First-principles data

When Ti2Os (P-3m1) is calculated with r²SCAN-L, the electronic density of states near the Fermi level (within about 0.2 eV) is 0.591 states/eV per atom, the degree of spin polarisation around EF is 4.23 % and the maximum spin magnetic moment on a single atom is 1.096 Bohr magnetons. We ran GGA-PBEsol on V2Al (Cmcm) (+3% (010) biaxial strain, out-of-plane dimension fixed) and found that its electronic density of states near the Fermi level (within about 0.2 eV) is 0.976 states/eV per atom, its strain energy per atom is 26.22 meV atom⁻¹ and its mean in-plane normal stress in the tension-positive convention is 9.545 GPa. We ran GGA-PBEsol on CaMgAgAuZn (C222_1) and found that its electronic density of states near the Fermi level (within about 0.2 eV) is 0.487 states/eV per atom. We ran HSE12s on MgCdRh2N2 (P4/mmm) and found that its electronic density of states near the Fermi level (within about 0.2 eV) is 0.374 states/eV per atom, its isotropic shear modulus μ (Hill approximation) is 58.82 GPa, its E_Hill is 156.2 GPa, its C11 is 171.5 GPa, its C12 is 73.16 GPa and its C13 is 107.5 GPa.